First-principles data

According to hybrid DFT (HSE06), Ba$_2$BiAs$_5$ (Cm, No. 8) (remark: doubtful: it includes the strain energy of another functional's geometry) has an energy of mixing from BaAs3 and BaBi3 in the C2/m structure of 5.983 meV/atom.